First-principles data

ordered CdSe₀.₅S₀.₅ [P3m1] by GW (G0W0@r²SCAN) => theoretical least direct gap 2.01 eV, quasiparticle weight at valence top 0.77, quasiparticle weight at conduction bottom 0.81, theoretical band gap with spin-orbit coupling 1.92 eV, theoretical least direct gap with spin-orbit coupling 1.92 eV
Zr2RhAs [P21/m] by r²SCAN => permittivity at 633 nm (ε1) 5.0, permittivity at 633 nm (ε2) 18